With r2SCAN, we obtain for Dy2 Ga1 Ge2 [Immm] a mass density of 8.44 g/cm3 and a Fermi-level density of states of 0.448 per eV per atom.
With r2SCAN, we obtain for Ni3InH [P63/mmc] a mass density of 9.30 g/cm3, an energy above the convex hull of competing phases of 31 meV atom⁻¹, a cohesive energy per atom of 3.85 eV/atom and a Fermi-level density of states of 0.36 per eV per atom.
Calculations on HgCH3Cl [P21/m] with r2SCAN+D4 yield a mass density of 4.28 g/cm3 and an energy above the convex hull of competing phases of 110 meV atom⁻¹.
Calculations on Tl2CoO3 [P21] with r2SCAN+U yield a mass density of 8.61 g/cm3 and an energy above the convex hull of competing phases of 120 meV atom⁻¹.